{"compound": "ScHCl", "space_group": "R-3m, no. 166", "system": "2D slab, 3 layers", "method": "rVV10", "density of states within about 0.2 eV of the Fermi level [states/eV per atom]": 0.223}
{"compound": "Ba4AsBr5", "space_group": "Immm, no. 71", "system": "(100) surface, 4.9 Å film", "method": "r²SCAN+rVV10", "computed band gap [eV]": 2.0}
{"compound": "Sr2Pd3P3", "space_group": "Immm", "system": "Y substituting for Sr (next to 6 P and 8 Pd), 1 in 8", "method": "DFT (r2SCAN)", "density of states within about 0.4 eV of the Fermi level [states/eV per atom]": 0.298}
{"compound": "CaRhGe2 (calcium rhodium germanide)", "space_group": "C2/m, no. 12", "system": "neutral missing Ge atom (site 3 of 3), 32-atom cell", "method": "HISS", "density of states within about 0.4 eV of the Fermi level [states/eV per atom]": 0.380}